the gas-phase reaction Al(hfac)I2 → Al(hfac)I + I, hfac: hexafluoroacetylacetonate | ωB97M-V//PBE0-D3(BJ) (remark: not checked against measurements) | reaction enthalpy at 298 K 268.7 kJ mol⁻¹
gaseous Sr(O2CH)2⁻, doublet, anion of: bis(formato)strontium | ωB97X-D3(BJ) | Sr(center)–O(ligand) distance 2.523 Å | minimum O-Sr-O angle 52 degrees | widest angle at strontium between two Sr–O bonds 125 degrees
gaseous AgS, name: silver monosulfide | ωB97X-D3(BJ) | internuclear separation R(Ag–S) 2.294 Å
monoclinic ZrO2 (space group No. 14), Si on the O site (SiO), on the 4e site with 3 Zr + 1 O neighbours at a mean 2.21 Å | DFT (r2SCAN) (remark: this charge state isn't settled) | distance between Si and its nearest neighbor Zr in the -4 charge state 2.42 Å | off-centre displacement of the Si atom at charge -4 1.30 Å